We ran GFN1-xTB (tight binding) on α-Si3N4 (-1.5% biaxial strain parallel to (0001)) and found that its electron effective mass is 0.93 m_e. Experiment gives Si3N4 (amorphous) an electron mass of 0.5 m_e (film, approximate value).
We ran PBEsol+U on Cu2InAlO4 in P2/m (-2.4% biaxial strain parallel to (001)) and found that its electron effective mass is 0.45 m_e.